* P/Os(0001) (single adatom): transition-state theory on PBEsol with r2SCAN+rVV10's prefactor (remark: the same calculation in r2SCAN+rVV10 missed its lab check on barriers) surface-diffusion hop rate per path, lowest-barrier direction, 25 °C 11000 s⁻¹, surface-diffusion hop rate per path, lowest-barrier direction, 100 °C 640000 s⁻¹, surface-diffusion hop rate per path, lowest-barrier direction, 250 °C 6.4e+07 s⁻¹, surface-diffusion hop rate per path, lowest-barrier direction, 400 °C 8.3e+08 s⁻¹
* single Co adatom on Co(0001) with a 3:1 Co:Pt mixed surface layer: transition-state theory on r2SCAN+rVV10 with RPBE's prefactor (remark: not checked against measurements; the added element's arrangement is assumed) surface-diffusion hop rate per path, lowest-barrier direction, 25 °C 860000 s⁻¹, surface-diffusion hop rate per path, lowest-barrier direction, 100 °C 1.7e+07 s⁻¹, surface-diffusion hop rate per path, lowest-barrier direction, 250 °C 5e+08 s⁻¹, surface-diffusion hop rate per path, lowest-barrier direction, 400 °C 3.3e+09 s⁻¹
* single Ni adatom on clean RuO2(110): transition-state theory on r2SCAN+rVV10 with rev-vdW-DF2's prefactor (remark: this method missed its lab check on barriers; the slab's magnetism may be an artefact) surface-diffusion hop rate per path, lowest-barrier direction, 25 °C 1.5e+07 s⁻¹, surface-diffusion hop rate per path, lowest-barrier direction, 100 °C 1.8e+08 s⁻¹, surface-diffusion hop rate per path, lowest-barrier direction, 250 °C 3.3e+09 s⁻¹, surface-diffusion hop rate per path, lowest-barrier direction, 400 °C 1.6e+10 s⁻¹
* single Co adatom on Ga-substituted Cu(100) (Ga in 1/4 of the top layer): transition-state theory on PBEsol with r2SCAN+rVV10's prefactor (remark: not checked against measurements; the added element's arrangement is assumed) surface-diffusion hop rate per path, lowest-barrier direction, 25 °C 0.050 s⁻¹, surface-diffusion hop rate per path, lowest-barrier direction, 100 °C 31 s⁻¹, surface-diffusion hop rate per path, lowest-barrier direction, 250 °C 47000 s⁻¹, surface-diffusion hop rate per path, lowest-barrier direction, 400 °C 2.7e+06 s⁻¹